{"formula": "tantalum(III) nitride (TaN)", "sg": "P-62m, hexagonal", "case": "interstitial Si (Si_i) diffusion", "xc": "PBEsol on r²SCAN geometries", "remark": "not checked against measurements; may not be converged with the cell's size; a lower path may be missing", "solution energy at the highest saddle point, relative to bulk Si [eV]": 9.50}
{"formula": "tungsten silicide (WSi2)", "sg": "I4/mmm, tetragonal", "case": "interstitial Ga (Ga_i) diffusion", "xc": "r2SCAN meta-GGA", "remark": "not checked against measurements; may not be converged with the cell's size; a lower, disordered structure isn't counted", "solution energy at the highest saddle point, relative to bulk Ga [eV]": 6.85}